Computed values

According to DD-PBE0, O-site vacancy in amorphous quaternary In–Ga–Zn–O, In:Ga:Zn = 1:2:1 (171-atom supercell, sample 4, E$_{F}$ at the CBM, referenced to ½O$_{2}$) (remark: a learned potential made the glass; not checked against measurements; corrected for the glass's own relaxation) has a lowest formation energy plus long-range migration barrier (charge +2) of 4.86 eV. At the HSE06 on r2SCAN geometries level, an In atom (bonded to 5 O at 2.07 to 2.24 Å) in a-InGaZnO$_{4}$ (cooling rate 3 K/ps) (quenched, defect-free, sample ID 2) (remark: such values missed their lab check, which had only other elements; a learned potential made the glass) shows a quadrupole coupling C_Q of ¹¹⁵In of -213 MHz. According to rev-vdW-DF2, bond scission in SiH$_{3}$Br* yielding SiH$_{2}$Br* + H* on Si-terminated TiSi(210) (axes chosen so that b < c < a) (remark: it probably has a faster way to split) has a Si-H distance in the transition state (breaking bond) of 1.96 Å, a magnitude of the transition state's imaginary frequency (rigid slab) of 578 cm-1, a net Bader charge on the adsorbate in the transition state of -0.89 e and a zero-point correction to the forward barrier of -0.08 eV. According to HISS + one-dimensional multiphonon theory with HSE06 coupling, the point defect Pt$_\text{Si}$ in c-elemental silicon (N↑ − N↓ equivalent to 0 μB at q = 0 and 1 μB at q = -1) (remark: the spin is unsure; the carrier changes its orbital on the way; from an extrapolated curve; such values missed their lab check badly, and real capture can be far faster) has a direct multiphonon capture cross-section at 300 K (electron capture at charge 0) of 6.6e-17 cm². According to PBEsol ΔSCF on r2SCAN geometries, an O atom (bonded to 2 Hf at 2.04 to 2.25 Å and 2 Ru at 2.17 to 2.21 Å; 1.7 Å into the amorphous HfO2 from the electrode's outer plane) in a stack of Ru(0001)/a-HfO$_{2}$/Ru(0001) (remark: atoms' shifts narrowly missed their lab check; one small model of the interface; the stack has a lower, rebuilt form; the oxide's binding energies are probably too high) has a core-level O 1s binding energy (from the Fermi level, calibrated to one measured line) of 530.48 eV. At the LDA level, a 5-layer stack of WSe2 in AbA BcB AbA BcB CaC stacking (registry given bottom first, anions in caps) (remark: not checked against measurements) shows a spacing between the facing atomic planes of layers 1 and 2 (from the bottom) of 3.079 Å, a spacing between the facing atomic planes of layers 2 and 3 (from the bottom) of 3.088 Å, a spacing between the facing atomic planes of layers 3 and 4 (from the bottom) of 3.088 Å and a spacing between the facing atomic planes of layers 4 and 5 (from the bottom) of 3.079 Å. At the rev-vdW-DF2//r2SCAN+rVV10 level, acetone adsorbed on amorphous SiO2 with 4.1 F per nm² (coverage 0.69 per nm², reacted: its O on 1 Si, 1 of its C on 1 O, inserted into a surface bond, and in the surface 1 Si-O bond opened) (remark: not checked against measurements; one small patch, and a learned potential made the glass; the surface is metastable, as it has a lower form; other products may be lower) shows a reactive adsorption energy from the gas (negative if exothermic) of -0.84 eV. According to HSE06 on r2SCAN+rVV10 geometries, Ti-substituted Al$_{0.75}$Sc$_{0.25}$N in the rocksalt structure (cation-site occupancy: 18.8% Ti, 6.25% compensating vacancies) (σ = 0, single SQS configuration, Al$_{24}$Sc$_{12}$Ti$_{9}$N$_{48}$) (remark: not checked against measurements) has a highest filled level relative to the wurtzite phase's (aligned at the anions) of 0.00 eV and a lowest empty level relative to the wurtzite phase's (aligned at the anions) of -1.02 eV. At the HSE06 level, Zr5Sn3B [P63/mcm] (r2SCAN structure) shows a ballistic conductance per area (across the (0001) plane) of 0.450 ×10¹⁵ S/m², a ballistic conductance per area (across the (10-10) plane) of 0.175 ×10¹⁵ S/m², a ballistic conductance per area (across the (11-20) plane) of 0.178 ×10¹⁵ S/m² and a ballistic conductance per area (across the (10-11) plane) of 0.387 ×10¹⁵ S/m². According to transition-state theory on optB88-vdW//r2SCAN+rVV10, the reaction [C2H3O2]* + HfCp(OMe)3 → OMe* + [C2H3O2]Hf(C5H5)(OMe)2* (HfCp(OMe)3 = (cyclopentadienyl)trimethoxohafnium) at a full inhibitor layer of acetic acid (bound by AcOH → C2H3O2* + ½ H2; 7.6 per nm²) on Ru (0001), bare (10 Pa gas pressure, 1.57 nm² cell) (remark: not checked against measurements; from a constrained structure, not a true saddle; its electronic state is in doubt; with estimated vibrations) has a log10 of the rate constant of the reaction from the adsorbed state in s⁻¹ (250 °C) of -38.3. According to r2SCAN+rVV10, one H2 molecule in amorphous MgSiO3 (at one cell's lowest site, centred 2.45 Å from the nearest atom of the undisturbed glass, closest contact H to Mg 2.43 Å, at rest) (remark: a learned potential made the glass) has a harmonic wavenumber of the guest with the glass held still (highest mode) of 4290 cm-1, a harmonic wavenumber of the guest with the glass held still (2nd highest mode) of 590 cm-1, a harmonic wavenumber of the guest with the glass held still (3rd highest mode) of 440 cm-1, a harmonic wavenumber of the guest with the glass held still (4th highest mode) of 400 cm-1, a harmonic wavenumber of the guest with the glass held still (5th highest mode) of 280 cm-1 and a harmonic wavenumber of the guest with the glass held still (6th highest mode) of 250 cm-1. According to harmonic transition-state theory on rev-vdW-DF2, the reaction CHCHC(C)O* → CCHC(C)O* + H* on Mo(321) (remark: this method missed its lab check on barriers) has a log10 of the forward rate constant in s⁻¹ (200 °C) of 8.7, a log10 of the forward rate constant in s⁻¹ (300 °C) of 9.5, a log10 of the forward rate constant in s⁻¹ (400 °C) of 10.1 and a log10 of the backward rate constant in s⁻¹ (300 °C, per site at unit coverages) of 5.7. According to r²SCAN, the 8 non-hydroxyl O atoms (those within 4 Å of the defect) at interstitial H (charge -1; as a hydroxyl; nearest metals Zn at 2.4 Å, Zn at 2.4 Å, In at 2.6 Å, In at 2.7 Å and In at 2.9 Å) in amorphous In-Ga-Zn-O (In:Ga:Zn = 3:1:2) (remark: not checked against measurements; a learned potential made the glass; the structure isn't a minimum in HSE06; it may ionize in a larger cell; metals trap two of the electrons, and in HSE06 such forms are almost never as stable as charge +1; includes a lasting rearrangement of the glass; without the cell's charged background, about 0.2 eV higher per unit of positive charge) has a mean initial-state O 1s binding-energy shift (relative to the same atoms without the defect) of -0.35 eV. At the HSE06 level, an N vacancy near the SiO$_{2}$/polar-GaN interfaces (1.3 Å into the GaN from interface 1 (Ga-face (0001) GaN against SiO$_{2}$), site bonded to 4 Ga) (remark: one site in one model; a metastable level; the defect moves or rebonds away from this site; includes a wider rearrangement of the stack; not converged with the cell's size; this method missed its lab check) shows a vertical level above valence band of GaN (charge +3 to +2) of 3.11 eV, a relaxation energy after the vertical transition (charge +3 to +2) of 1.07 eV, a vertical level above valence band of GaN (charge +2 to +3) of 0.63 eV, a relaxation energy after the vertical transition (charge +2 to +3) of 1.41 eV and a mass-weighted displacement ΔQ between the charge states (+3/+2) of 5.3 amu^½ Å. According to HSE06 (relaxed in HSE06) + transition-state theory with r2SCAN prefactors, H interstitial in 1:1:2 (In:Ga:Zn) amorphous In-Ga-Zn oxide (162-atom cell, configuration 4) (remark: a learned potential made the glass; the activation energy is too high, to judge by measurements) has a log10 of the defect's diffusivity in cm²/s (at 400 °C, Fermi level at the conduction band minimum, with trapping at charge -1) of -12.7. According to r2SCAN with half a core hole, an O atom (neighbours Ga at 1.86 Å (which has 4 O), Ga at 1.88 Å (4 O), Ga at 1.89 Å (4 O)) in amorphous In-Ga-Zn oxide (In:Ga:Zn = 1:3:2) (defect-free, quenched sample 4, 1 eV broadening, energy scale calibrated to ZnO's measured peak) (remark: not checked against measurements; a learned potential made the glass) has a peak cross-section of the O K-edge absorption (the only peak) of 1.69 Mb. According to scalar-relativistic ωB97M-V, the isolated neutral Ge–Ru diatomic system (lowest state found, E(AB) − E(A) − E(B)) (remark: not checked against measurements) has an interaction energy (0.3 Å apart) of 8835.7 eV, an interaction energy (0.35 Å apart) of 5913.5 eV, an interaction energy (0.4 Å apart) of 4105.1 eV, an interaction energy (0.45 Å apart) of 2966.3 eV, an interaction energy (0.5 Å apart) of 2147.7 eV and an interaction energy (0.6 Å apart) of 1125.2 eV. According to LAK on r2SCAN geometries, F-43m 3C-SiC with Al impurities filling 3.7% of the Si sites (N_Al = 1.8×10²¹ cm⁻³) (periodically repeated neutral dopants, lattice constants fixed at the undoped r2SCAN values, no SOC) (remark: not checked against measurements) has a Fermi level below the valence band edge of 0.171 eV and a Fermi level below the conduction band edge of 2.249 eV. According to DD-PBE0, H interstitial in an amorphous In-Zn mixed oxide (In:Zn = 2:1 by moles of metal) (168-atom cell, configuration 2) (remark: a learned potential made the glass; the activation energy is too high, to judge by measurements) has a long-range migration barrier from the deepest site (charge +1) of 1.37 eV. According to B2GP-PLYP-D3(BJ)//ωB97X-D3(BJ), the gas-phase dissociative ionization e⁻ + Ir(allyl)(CO) → Ir(CO) + allyl⁺ + 2 e⁻ (remark: not checked against measurements) has a thermochemical threshold energy at 0 K of 11.11 eV. At the RPBE//rev-vdW-DF2 level, the reaction Ta((CH3)3CN)* → TaN* + CH3C(CH3)CH3* on N-terminated ε-TaN(10-11) (remark: this method puts whole depositions too far uphill) shows a reaction energy (each species adsorbed separately) of -0.64 eV. At the r2SCAN+rVV10 level, MoCl5 adsorbed on a full inhibitor layer of acetic acid (bound by AcOH + OH* → C2H3O2* + H2O; 5.6 per nm²), less one molecule per cell, on Cu$_{2}$O(100) with 5.6 bridging OH/nm² (model of native copper oxide) (slab cell with a surface area of 1.43 nm²) shows a shortest distance from the molecule's Cl to the surface's Cu of 2.38 Å, a shortest distance from the molecule's Mo to an inhibitor's O of 2.12 Å, a height of the precursor's Mo above the undisturbed layer's top heavy atom of -0.4 Å and a net Bader charge of the adsorbed molecule of -0.95 e. According to optB88-vdW//rev-vdW-DF2, the reaction Ni(CH$_{2}$CHCH$_{2}$)$_{2}$(gas) + 6 SiH$_{2}$Cl$_{2}$(gas) ⟶ NiSi$_{2}$(solid) + 4 SiHCl$_{3}$(gas) + 2 CH$_{3}$CHCH$_{2}$(gas) + 3 H$_{2}$(gas) (remark: this method missed its lab check, putting depositions too far uphill) has an electronic reaction energy of -2.89 eV, a reaction free energy with each gas at 1 bar (200 °C) of -3.79 eV, a reaction free energy with each gas at 1 bar (300 °C) of -3.98 eV and a reaction free energy with each gas at 1 bar (400 °C) of -4.18 eV. According to rev-vdW-DF2//r2SCAN+rVV10, the reaction Ru(tmm)(CO)3 → Ru(tmm)(CO)2* + CO (Ru(tmm)(CO)3 = tricarbonyl(trimethylenemethane)ruthenium) at a full inhibitor layer of 2,2,6,6-tetramethyl-3,5-heptanedione (enol) (bound by Hthd + NH2* → C11H19O2* + NH3; 1.7 per nm²) on a-Si$_{3}$N$_{4}$ with 4.3 NH$_{2}$/nm² and 4.3 NH/nm² (slab cell with a surface area of 1.16 nm²) (remark: not checked against measurements; from a constrained structure, not a true saddle; its edge-sharing tetrahedra may be unusually reactive; one patch of a glass that a learned potential made; the slab has a lower form) has a transition-state energy (relative to the separated reactants) of 4.85 eV, an activation barrier (from the adsorbed state) of 5.30 eV and a shift of the transition-state energy by the inhibitor (inhibited less uninhibited surface, each at its best site) of 3.87 eV.